1. SrAu3Al3 [Pmmn]: DFT-r2SCAN calculated Eg (with SOC) 0.00 eV
2. Ba₃PI₂ [No. 12]: DFT-HSE06 calculated Eg (with SOC) 0.00 eV
3. SrIr4In8 [I4/mmm]: DFT-r2SCAN calculated Eg (with SOC) 0.00 eV
4. WV₃ [No. 225]: DFT-r2SCAN calculated Eg (with SOC) 0.00 eV
5. Ta₄CrSe₄ [No. 55]: r²SCAN+rVV10 calculated Eg (with SOC) 0.00 eV
6. Zn₅CuHf₆ [No. 71]: DFT-r2SCAN calculated Eg (with SOC) 0.00 eV
7. Au₆TiMg [No. 12]: DFT-r2SCAN calculated Eg (with SOC) 0.00 eV
8. Ga₂Pt₈Si [No. 12]: DFT-r2SCAN calculated Eg (with SOC) 0.00 eV
9. IrNiMg₂ [No. 123]: DFT-r2SCAN calculated Eg (with SOC) 0.00 eV
10. SnY₄GeSe₂ [No. 119]: DFT-HSE06 calculated Eg (with SOC) 0.00 eV
11. Hf3Cu2Zn3 [P-62m]: DFT-r2SCAN calculated Eg (with SOC) 0.00 eV
12. SnCu₂AgF₈ [No. 12]: r²SCAN+U calculated Eg (with SOC) 0.00 eV
13. HfZr2PtAu2Al3 [Amm2]: DFT-r2SCAN calculated Eg (with SOC) 0.00 eV
14. Au₃Pd₄Cr₂ [No. 12]: DFT-r2SCAN calculated Eg (with SOC) 0.00 eV
15. AcSnH [Cmcm]: DFT-HSE06 calculated Eg (with SOC) 0.00 eV
16. GaFeTa₆ [No. 200]: DFT-r2SCAN calculated Eg (with SOC) 0.00 eV
17. SnRhMg₃ [No. 63]: DFT-r2SCAN calculated Eg (with SOC) 0.00 eV
18. Y5BiP4 [R-3m]: DFT-HSE06 calculated Eg (with SOC) 0.00 eV
19. NbTe₃ [No. 11]: DFT-HSE06 calculated Eg (with SOC) 0.00 eV
20. Bi₄Sc₂Ca₃ [No. 12]: DFT-HSE06 calculated Eg (with SOC) 0.00 eV
21. In₂IrRh [No. 225]: DFT-r2SCAN calculated Eg (with SOC) 0.00 eV
22. Sc₃AsTe₂ [No. 15]: DFT-r2SCAN calculated Eg (with SOC) 0.00 eV
23. NpAuLiTe₃ [No. 63]: r²SCAN+rVV10 calculated Eg (with SOC) 0.00 eV
24. Pd6GaBi [P4/mmm]: DFT-HSE06 calculated Eg (with SOC) 0.00 eV